Computed values

LDA predicts that a bilayer of BiTeCl (Te-Bi-Cl from the bottom) in AbC AbC stacking (sites lettered from the bottom, anions in capitals) (remark: not checked against measurements) has a valence-band maximum (VBM) vs. vacuum above the slab of -6.925 eV and a conduction band edge with respect to the vacuum level above the slab of -5.903 eV.

optB86b-vdW gives a bilayer of GaSe-type Ga2SSe (S-Ga-Ga-Se from the bottom) on HfS2 in AbC BaaB stacking (sites lettered from the bottom, anions in capitals, strained to a common lattice) (remark: not checked against measurements) a valence-band maximum (VBM) vs. vacuum above the slab of -6.001 eV and a conduction band edge with respect to the vacuum level above the slab of -5.054 eV.

optB86b-vdW predicts that a 6-layer stack of BN in Ab Bc Ca Bc Ca Bc stacking (sites lettered from the bottom, anions in capitals) (remark: not checked against measurements) has a valence-band maximum (VBM) vs. vacuum above the slab of -5.862 eV and a conduction band edge with respect to the vacuum level above the slab of -1.724 eV.

HSE06 on r²SCAN+rVV10 geometries gives a bilayer of ZrSSe (S-Zr-Se from the bottom) on SnSe2 in AbC AbC stacking (sites lettered from the bottom, anions in capitals, strained to a common lattice) (remark: not checked against measurements) a VBM with respect to the top-side vacuum level (at 0.24 of the way from Γ to M) of -6.483 eV, a wavefunction weight on layer 1 from the bottom at the valence band edge Ev of 99 %, a wavefunction weight on layer 2 from the bottom at the valence band edge Ev of 1 %, an energy of the conduction band bottom at M with the top-side vacuum level set to zero of -5.143 eV, a proportion of the conduction-band-edge state localised in layer 1 from the bottom of 56 % and a proportion of the conduction-band-edge state localised in layer 2 from the bottom of 44 %.

LDA predicts that a vertically stacked bilayer of PtSSe over PtS2 (PtSSe ordered Se-Pt-S from below) in AbC BcA stacking (sites lettered from the bottom, anions in capitals, strained to a common lattice) (remark: not checked against measurements) has a valence-band maximum (VBM) vs. vacuum above the slab of -6.350 eV and a conduction band edge with respect to the vacuum level above the slab of -5.367 eV.

optB86b-vdW predicts that a 3-layer stack of α-In2Se3-type In2S3 (fourfold side up) in AcBbA BaCcB CbAaC stacking (sites lettered from the bottom, anions in capitals) (remark: not checked against measurements; rough, as the gap is nearly or fully closed) has a valence-band maximum (VBM) vs. vacuum above the slab of -4.338 eV and a conduction band edge with respect to the vacuum level above the slab of -4.381 eV.

HSE06 on r²SCAN+rVV10 geometries predicts that a bilayer of GaSe-type In2SeTe (Se-In-In-Te from the bottom) on GaSe-type In2SeTe (Te-In-In-Se from the bottom) in AbbA BaaB stacking (sites lettered from the bottom, anions in capitals) (remark: not checked against measurements) has a VBM with respect to the top-side vacuum level (at 0.09 of the way from Γ to M) of -5.691 eV, a wavefunction weight on layer 1 from the bottom at the valence band edge Ev of 50 %, a wavefunction weight on layer 2 from the bottom at the valence band edge Ev of 50 %, a CBM at Γ vs. vacuum (top surface) of -4.099 eV, a proportion of the conduction-band-edge state localised in layer 1 from the bottom of 50 % and a proportion of the conduction-band-edge state localised in layer 2 from the bottom of 50 %.

LDA gives monolayer NbOCl2 in the NbOI2 structure (at +4% strain along the halogen-bridged axis with the other axis held, relaxed from a polar start) (remark: not checked against measurements) a valence-band maximum (VBM) vs. vacuum above the slab of -6.045 eV and a conduction band edge with respect to the vacuum level above the slab of -5.508 eV.

HSE06 on r²SCAN+rVV10 geometries gives monolayer NbOBr2 in the NbOI2 structure (at -1% biaxial strain, relaxed from a polar start) (remark: not checked against measurements) a valence band maximum relative to the vacuum above (at X) of -6.480 eV and a CBM at Y vs. vacuum (top surface) of -4.689 eV.

optB86b-vdW gives monolayer MgBr2 on monolayer HfSe2 in antiparallel AbC BaC stacking (sites lettered from the bottom, anions in capitals, strained to a common lattice) (remark: not checked against measurements) a valence-band maximum (VBM) vs. vacuum above the slab of -5.625 eV and a conduction band edge with respect to the vacuum level above the slab of -5.025 eV.

LDA gives a bilayer of WSiGeN4 (N-Si-N-W-N-Ge-N from the bottom) on WSiGeN4 (N-Ge-N-W-N-Si-N from the bottom) in AbBcBbA BcCaCcB stacking (sites lettered from the bottom, anions in capitals) (remark: not checked against measurements) a valence-band maximum (VBM) vs. vacuum above the slab of -5.502 eV and a conduction band edge with respect to the vacuum level above the slab of -4.032 eV.

optB86b-vdW gives a 4-layer GaS stack with AbbA BaaB AccA CaaC stacking (sites lettered from the bottom, anions in capitals) (remark: not checked against measurements) a valence-band maximum (VBM) vs. vacuum above the slab of -5.910 eV and a conduction band edge with respect to the vacuum level above the slab of -4.108 eV.

optB86b-vdW gives a bilayer of GaSe-type GaInS2 (S-Ga-In-S from the bottom) in AbbA CbbC stacking (sites lettered from the bottom, anions in capitals) (remark: not checked against measurements) a valence-band maximum (VBM) vs. vacuum above the slab of -6.526 eV and a conduction band edge with respect to the vacuum level above the slab of -5.138 eV.

rev-vdW-DF2 with spin-orbit coupling gives a bilayer of H-WSeTe (Se-W-Te from the bottom) in AbA CbC stacking (sites lettered from the bottom, anions in capitals) (remark: not checked against measurements) a VBM energy at K with the top-side vacuum level set to zero of -4.043 eV, a wavefunction weight on layer 1 from the bottom at the valence band edge Ev of 99 %, a wavefunction weight on layer 2 from the bottom at the valence band edge Ev of 1 %, a vacuum-aligned CBM at fractional position 0.58 along Γ→K (top-side vacuum reference) of -3.485 eV, a proportion of the conduction-band-edge state localised in layer 1 from the bottom of 8 % and a proportion of the conduction-band-edge state localised in layer 2 from the bottom of 92 %.

PBEsol predicts that monolayer TiOF2 in the NbOI2 structure (relaxed from a polar start) (remark: not checked against measurements; the polar form is unstable; another form is lower than the polar one) has a valence-band maximum (VBM) vs. vacuum above the slab of -8.051 eV and a conduction band edge with respect to the vacuum level above the slab of -5.111 eV.